| Compound | Symmetry | System | Functional | Remark | Specific surface energy [J/m²] |
|---|---|---|---|---|---|
| Ni1 Pd2 Sn4 (11$\bar{2}$0) surface | R$\bar{3}$m | film 10.5 angstroms in thickness | LDA | doubtful: it includes the strain energy of another functional's geometry | 1.2 |
| Pd6ZnSi | I4/mmm | (100) surface, 4.0 Å film | GGA-PBEsol | - | 1.5 |
| Al1 Au1 Ni1 Zr1 (10$\bar{1}$0) surface | P$\bar{3}$m1 | film 3.7 angstroms in thickness | GGA-PBEsol | - | 2.2 |
| In2Ga2BAs5 | I-4m2 | (100) surface, 5.9 Å film | r2SCAN+D3(BJ) | - | 0.8 |